Simulation summary

[AM05] tetragonal Tc₂Al [#139], Hᵢ×, 27-atom host supercell, Al-rich regime (remark: doubtful: it includes the strain energy of another functional's geometry): formation energy E_f = 0.51 eV
[r2SCAN] Ni3RuSi8 [Pm-3m], neutral Si vacancy, 24-atom cell, from the pure elements: formation energy E_f = 1.75 eV
[PBE] Ru5Si3 [Pbam], neutral Si vacancy (13-fold site), 32-atom cell, Si-rich: formation energy E_f = 3.52 eV
[LDA] hexagonal Rb₃Cr₂Cl₉ [#194], Vac_Cl× (5-fold site), 28-site supercell, all Δμ = 0 relative to the elemental phases (remark: doubtful: it includes the strain energy of another functional's geometry): formation energy E_f = 2.71 eV
[SevenNet-0 (machine-learned potential)] cubic BaZrO3 [Pm-3m], neutral H interstitial, 35-atom cell, from the pure elements: formation energy E_f = 0.94 eV
[WC] TaS₂, Vac_S× in a sheet, 36-atom host supercell, Ta-rich regime (remark: doubtful: it includes the strain energy of another functional's geometry): formation energy E_f = 0.50 eV
[PBEsol] trigonal AlGaN₂ [#156], Ga_Al× (site 1 of 2), 32-site supercell, all Δμ = 0 relative to the elemental phases: formation energy E_f = 1.78 eV
[SevenNet-0+D3(BJ) (machine-learned potential)] zeta-Nb₂O₅, Vac_O× (next to 3 Nb), 28-atom host supercell, O-rich regime: formation energy E_f = 5.01 eV
[r2SCAN] orthorhombic LiB₂C₄ [#38], Vac_C× (site 1 of 3), 28-site supercell, all Δμ = 0 relative to the elemental phases (remark: doubtful: it includes the strain energy of another functional's geometry): formation energy E_f = 2.11 eV
[MACE-MPA-0 (machine-learned potential)] wurtzite ZnO [#186], Hᵢ×, 36-atom host supercell, O-rich regime: formation energy E_f = 0.72 eV
[AM05] rhombohedral B₆P [#166], Vac_B× (next to 6 B), 28-atom host supercell, P-rich regime (remark: doubtful: it includes the strain energy of another functional's geometry): formation energy E_f = 4.77 eV
[SevenNet-l3i5 (machine-learned potential)] PbZr3O4F6 [Fm-3m], neutral Zr vacancy, 28-atom cell, from the pure elements: formation energy E_f = 15.48 eV